DFT results

wurtzite AlN, defect pair of Be substituting for Al and O substituting for N, charge 0, Cs symmetry by RPBE at r2SCAN's lattice → ⟨d(Be–N)⟩ over 3 N neighbors of the defect Be 1.720 Å, ⟨d(O–Al)⟩ over 3 Al neighbors of the defect O 1.866 Å
bilayer of ZrSSe (S-Zr-Se from the bottom) on GaSe in AbbA AbC stacking, sites lettered from the bottom, anions in capitals, strained to a common lattice by rev-vdW-DF2 (remark: not checked against measurements) → potential step ΔV (upper minus lower vacuum) -230.1 mV
reaction Ni(CH2CHCH2)(Cp)* → Ni(CH2CCH2)(Cp)* + H* on Ni-terminated δ-Ni2Si(100) (axes b < a < c) precovered with 4.8 I per nm², 1.05 nm² cell by harmonic transition-state theory on rev-vdW-DF2 (remark: this method missed its lab check on clean surfaces' barriers; the barrier may be too high, as the path starts above the reactants' lowest state; the layer rearranges into a higher form than its reference, and a lower one may exist; a lower path may have been missed; any barrier to entering the layer is left out; may be too fast, as any rise to the separated fragments isn't counted) → log10 of the reactive sticking coefficient at 300 °C, neglecting site blocking by the layer -6.3
hafnon (HfSiO$_4$), defect pair of Al substituting for Si and N substituting for O, charge +1, spin 1/2, about C1 symmetry, nucleus: Si with 4 O at 1.60 to 1.75 Å, 2.55 Å from the atom with the most spin by HSE06 (remark: this charge is never the stable one; the isotropic part lacks core polarization) → ²⁹Si A-tensor principal component of least magnitude -21.5 MHz, ²⁹Si A-tensor principal component of second-largest magnitude -22.4 MHz, ²⁹Si HF tensor principal value A$_{ii}$ (largest in magnitude) -31.4 MHz
aminated monoclinic HfO$_2$(001) slab with 3.8 NH$_2$ and 3.8 OH per nm², both in bridge sites, Hf atom (bonded to 4 N, and to O and N of the surface) of intact adsorbed Hf(NMe2)4, coverage 0.95 per nm² by PBEsol ΔSCF on r2SCAN+rVV10 geometries (remark: its lab check passed, but had no case like this; the surface is metastable, as it has a lower form; its calibration, in a metal, may not carry over; at best metastable, as a reacted form is lower; less sure for a transition metal in a compound) → binding energy E$_b$ of the hafnium 4f7/2 level with respect to the vacuum level of the surface without adsorbates (calibrated to one measured line) 19.57 eV
PbSe in Fm$\bar{3}$m, cleavage along the (111) plane, cut between atomic planes 1.78 Å apart, with Se outermost on one side and Pb on the other by r2SCAN+rVV10 on r2SCAN geometries (remark: not checked against measurements; may depend on the slab's thickness) → relaxed cleavage energy (sum over both faces, 1×1 cell) 2.15 J m⁻², unrelaxed cleavage energy (total for both faces) 2.91 J m⁻²
non-crystalline InGaZnO$_4$, one Ne atom, at one cell's bottleneck, in a ring of 2 Ga, 2 In, 1 Zn and 5 O atoms, centred 1.46 Å from the nearest atom of the undisturbed glass, closest contact Ne to O 2.22 Å by transition-state theory on r2SCAN+rVV10 (remark: not checked against measurements; a learned potential made the glass; bonds of the glass change; the top is approximate, as no saddle converged; uncertain by an order of magnitude or more; a real film may be far more permeable) → log10 P at 25 °C for that cell (dilute-gas permeability P in mol/(m·s·Pa)) -55.4, log10 P at 200 °C for that cell (dilute-gas permeability P in mol/(m·s·Pa)) -40.1, log10 P at 400 °C for that cell (dilute-gas permeability P in mol/(m·s·Pa)) -32.4
Dy2O3 in Ia-3, interstitial K by DD-RSH-CAM (remark: a lower state may be missing; the carriers may be the host's own; this method missed its lab check on levels) → luminescence band width at 300 K for capture of a hole by the defect with charge 0 0.65 eV